{"formula": "SrCaGaTaO6", "sg": "I-4", "xc": "MS2", "remark": "doubtful: it includes the strain energy of another functional's geometry", "formation energy referenced to the I4/m phases of Sr2GaTaO6 and Ca2GaTaO6 [meV per atom]": 4.894}